DFT results

Compound  Space group  Case  Method  Surface energy γ [J m-2]
ZnCu2Sr2O2S2  I4/mmm, no. 139  (100)-oriented surface, 7.9 Å thin film  PBEsol  0.81